Computed values

Crystal	System	Functional	Remark	Result
methylated amorphous SiO2 (a model of SiOCH), with 2.8 Si-CH3 and 1.4 OH per nm², carrying the product of O-H* + Ru(cymene)(chd) → O-Ru(cymene)(chd·H)*	reaction Ru(cymene)(chd·H)* + H2 → RuH(cymene)* + chd·H2, 1.45 nm² periodic slab, gas held at 10 Pa	transition-state theory on HSE06-D3(BJ)//r2SCAN+rVV10	not checked against measurements; a higher saddle may lie on the way; a lower path may exist; one patch of a glass that a learned potential made; the slab may have a lower form	log10 of the net rate per site in s⁻¹ at 150 °C, ignoring competing reactions -2.5; log10 of the net rate per site in s⁻¹ at 250 °C, ignoring competing reactions -1.3; log10 of the net rate per site in s⁻¹ at 350 °C, ignoring competing reactions -0.5; log10 of the net rate per site in s⁻¹ at 450 °C, ignoring competing reactions 0.1
a-Al2O3 slab with 7.2 surface OH per nm²	reaction Ru(tmm)(CO)3 → Ru(tmm)(CO)2* + CO (Ru(tmm)(CO)3 = tricarbonyl(trimethylenemethane)ruthenium) at a full inhibitor layer of acetic acid (bound by AcOH + OH* → C2H3O2* + H2O; 5.4 per nm²), 1.11 nm² periodic slab, gas held at 10 Pa	transition-state theory on ωB97M-V//r2SCAN+rVV10	not checked against measurements; a higher saddle may lie on the way; a surface atom is drawn up, over an unknown barrier; an unconfirmed saddle; one patch of a glass that a learned potential made; the reference layer relaxed to a lower form; the slab has a lower form; with estimated vibrations	log10 of the net rate per site in s⁻¹ at 150 °C, ignoring competing reactions -28.0; log10 of the net rate per site in s⁻¹ at 250 °C, ignoring competing reactions -22.7; log10 of the net rate per site in s⁻¹ at 350 °C, ignoring competing reactions -19.1
bare (0001) face of ruthenium	reaction MoCl5 → MoCl4* + Cl* at a full inhibitor layer of butylphosphonic acid (bound by BuPO3H2 → PC4H10O3* + ½ H2; 5.7 per nm²), 1.57 nm² periodic slab, gas held at 10 Pa	transition-state theory on r2SCAN+rVV10	not checked against measurements; each molecule is taken to wait as the bound ion; from a constrained structure, not a true saddle; the adsorbed precursor is ionized, so this holds only at about one per cell; the final products' energy is unknown; the inhibitors move aside, over an unknown barrier; the reference layer relaxed to a lower form; with estimated vibrations	log10 of the net rate per site in s⁻¹ at 250 °C, ignoring competing reactions -42.3; log10 of the net rate per site in s⁻¹ at 400 °C, ignoring competing reactions -30.5; log10 of the net rate per site in s⁻¹ at 550 °C, ignoring competing reactions -24.9
amorphous HfO2 with 6.7 OH per nm²	reaction O-H* + Hf(NMe2)4 → O-Hf(NMe2)3* + HNMe2 (Hf(NMe2)4 = tetrakis(dimethylamido)hafnium) at a full inhibitor layer of trimethoxy(propyl)silane (bound by Si(nPr)(OMe)3 + H* → SiC5H13O2* + CH4O; 2.5 per nm²), less one molecule per cell,, 1.19 nm² cell, gas at 10 Pa	transition-state theory on r2SCAN+rVV10	not checked against measurements; from a constrained structure, not a true saddle; one patch of a glass that a learned potential made; the top may be a constrained point on the way into the layer; with estimated vibrations	log10 of the net rate per site in s⁻¹ at 150 °C, ignoring competing reactions -7.5; log10 of the net rate per site in s⁻¹ at 250 °C, ignoring competing reactions -7.5; log10 of the net rate per site in s⁻¹ at 350 °C, ignoring competing reactions -7.6
a-Si3N4 with 4.3 NH2/nm² and 4.3 NH/nm²	reaction N-H* + Ru(EtCp)2 → N-Ru(EtCp)* + EtCpH (Ru(EtCp)2 = bis(ethylcyclopentadienyl)ruthenium) at a full inhibitor layer of 2,2,6,6-tetramethyl-3,5-heptanedione (enol) (bound by Hthd + NH2* → C11H19O2* + NH3; 1.7 per nm²), less one molecule per cell,, 1.16 nm² periodic slab, gas held at 10 Pa	transition-state theory on rev-vdW-DF2//r2SCAN+rVV10	not checked against measurements; crowded by its periodic images; its edge-sharing tetrahedra may be unusually reactive; one patch of a glass that a learned potential made; the product can fall back, so it assumes a further step that takes 1 s; the reference layer relaxed to a lower form; the slab has a lower form; with estimated vibrations	log10 of the net rate per site in s⁻¹ at 150 °C, ignoring competing reactions -25.5; log10 of the net rate per site in s⁻¹ at 250 °C, ignoring competing reactions -19.9; log10 of the net rate per site in s⁻¹ at 350 °C, ignoring competing reactions -16.1
bare (110) face of tungsten	reaction AlMe2(OiPr) → AlC4H10O* + CH3* (AlMe2(OiPr) = isopropoxodimethylaluminium) at a full inhibitor layer of (dimethylamino)trimethylsilane (bound by SiMe3(NMe2) → SiC5H14N* + ½ H2; 2.0 per nm²), less one molecule per cell,, 1.48 nm² periodic slab, gas held at 10 Pa	transition-state theory on r2SCAN+rVV10	not checked against measurements; from a constrained structure, not a true saddle; the product can fall back, so it assumes a further step that takes 1 s; with estimated vibrations	log10 of the net rate per site in s⁻¹ at 150 °C, ignoring competing reactions 2.2; log10 of the net rate per site in s⁻¹ at 250 °C, ignoring competing reactions 1.8; log10 of the net rate per site in s⁻¹ at 350 °C, ignoring competing reactions 1.5